Q: What does r2SCAN give for SrAg₂Se₂ (space group I4/mmm)?
A: The bulk modulus is 57 GPa.

Task: estimate the r2SCAN+rVV10 result for Sn₃As₂Te₆ (space group R3̄m).
Answer: bulk modulus 41 GPa

Q: What does r2SCAN give for AgIn (space group P21/m)?
A: The bulk modulus is 65 GPa.

Q: What does r2SCAN give for double perovskite Ca₂LuNbO₆?
A: The bulk modulus is 157 GPa.

Task: estimate the r2SCAN result for Ba12Sr6Mg (space group R-3).
Answer: bulk modulus 9 GPa

Q: What does r2SCAN give for Li₂Pb₂CuB₄O₁₀ (space group C2/c)?
A: The bulk modulus is 63 GPa.

Task: estimate the r2SCAN result for Ti₅VAu₂ (space group P4̄m2).
Answer: bulk modulus 144 GPa

Task: estimate the r2SCAN result for Fe₃Co₃Ga₂ (space group Pmmm).
Answer: bulk modulus 174 GPa

Task: estimate the r2SCAN result for RbLaTiO4 (space group P4/nmm).
Answer: bulk modulus 88 GPa

Task: estimate the r2SCAN+rVV10 result for Sr3Ga2P4 (space group Pnnm).
Answer: bulk modulus 52 GPa

Q: What does r2SCAN+U give for Na₂SrMnV₂O₈ (space group P2₁/c)?
A: The bulk modulus is 72 GPa.

Task: estimate the r2SCAN result for NbO(AsO₄) (space group Pna2₁).
Answer: bulk modulus 56 GPa

Q: What does r2SCAN give for RhCu₃Al₆ (space group P3m1)?
A: The bulk modulus is 127 GPa.

Q: What does r2SCAN+U give for CrV₅O₁₂ (space group C2)?
A: The bulk modulus is 77 GPa.

Q: What does r2SCAN give for Y2AgP2O (space group C2/m)?
A: The bulk modulus is 95 GPa.

Q: What does r2SCAN give for Bi2CuIrO8 (space group Cmmm)?
A: The bulk modulus is 146 GPa.

Task: estimate the r2SCAN result for BaHf(PO₄)₂ (space group P3̄m1).
Answer: bulk modulus 73 GPa

Q: What does r2SCAN give for Sc₂TaCo₃ (space group Cmmm)?
A: The bulk modulus is 136 GPa.

Task: estimate the r2SCAN result for spinel Na₂WO₄.
Answer: bulk modulus 60 GPa

Task: estimate the r2SCAN result for rock-salt GaN (space group Fm-3m).
Answer: bulk modulus 244 GPa
Experimentally, GaN (Fm-3m) has a bulk modulus of 208 GPa (NaCl type, bulk material, high-pressure phase, high-pressure X-ray diffraction).

Task: estimate the r2SCAN result for Ba₂Zn₃ (space group Immm).
Answer: bulk modulus 27 GPa

Q: What does r2SCAN give for TbRh₂B₂C (space group I4/mmm)?
A: The bulk modulus is 215 GPa.

Q: What does r2SCAN give for Sc₂O₂S (space group P3̄m1)?
A: The bulk modulus is 149 GPa.

Q: What does r2SCAN give for Hf₄Ni₃Pt (space group Pmm2)?
A: The bulk modulus is 169 GPa.

Q: What does r2SCAN give for Sm₂PdGa₁₂ (space group P4/nbm)?
A: The bulk modulus is 82 GPa.

Q: What does r2SCAN+U give for Ca₂MoO₄F (space group C2/m)?
A: The bulk modulus is 106 GPa.

Task: estimate the r2SCAN+rVV10 result for La6P3TeS2 (space group C2/m).
Answer: bulk modulus 76 GPa

Task: estimate the r2SCAN result for IrGa₂ (space group Cmcm).
Answer: bulk modulus 180 GPa

Q: What does r2SCAN give for MgNbRu2 (space group P4/mmm)?
A: The bulk modulus is 176 GPa.

Task: estimate the r2SCAN+rVV10 result for CuIn3Se5 (space group P1).
Answer: bulk modulus 38 GPa

Task: estimate the r2SCAN result for Sc₅Pd₄In (space group P4/mmm).
Answer: bulk modulus 107 GPa

Task: estimate the r2SCAN+U result for NaHoNiWO₆ (space group P2₁).
Answer: bulk modulus 152 GPa